Calculated properties

Crystal; Space group; Functional; Remark; Formation enthalpy [eV/atom]
MgZnO2; P4/mmm; OFR2; doubtful: it includes the strain energy of another functional's geometry; -2.10